Simulation summary

NaScTi2O6 (No. 7) / r²SCAN / formation energy: -3.27 eV per atom
Hg3O2(NO3)2 (No. 166) / HSE06 / calculated least direct gap: 2.86 eV / calculated band gap with spin-orbit coupling: 2.65 eV
thallium(I) orthosilicate (No. 82) / r²SCAN / volume: 22.2 Å³ per atom
YAuS2 (P-421m) / r²SCAN, averaged at 300 K / mean hole mass: 0.81 mₑ